crystal & system & method & Fe–F bond length [Å] \\
\hline
[FeF4]²⁻(aq) & distorted tetrahedral, quintet & B3LYP-D4/C-PCM with no outer waters & 1.968 \\